Computed values

- tetragonal TiSrO3 (I4/mcm, No. 140), titanium–oxygen divacancy, charge -1, spin 1/2, on the O site with 4 Sr and 2 Ti at a mean 2.49 Å, about C1 symmetry, nucleus: Sr with 11 O at 2.49 to 2.92 Å, 2.49 Å from the atom with the most spin: PBEsol on HSE06 geometries (remark: this charge is never the stable one; some of the distortion may be the host's own; the isotropic part lacks core polarization) isotropic ⁸⁷Sr hyperfine coupling constant 2.66 MHz, axial hyperfine constant b(⁸⁷Sr) (with A∥ = a + 2b) -0.25 MHz